Simulation summary

| formula | symmetry | system | functional | shortest Mg–Ge distance around Mg (×4) [Å] | k_stretch(Mg–Ge) for the 4 nearest Ge atoms [eV/Å²] |
|---|---|---|---|---|---|
| zinc-blende GeSi | F-43m | Mg on Si's site, ordered model, charge -2 | hybrid DFT (HSE06) | 2.49 | 6.6 |